Simulation summary

1. HfTiS4, sheet: HSE06 EA 5.40 eV
2. Co4IrFe (Pmmm), (110)-oriented surface, 8.2 Å slab: HSE06 (remark: not the ground state) near-Fermi-level density of states (DOS, window half-width ≈ 0.2 eV) 0.315 states/eV per atom, spin polarisation near the Fermi level -27.59 %, maximum local spin moment 3.335 μ_B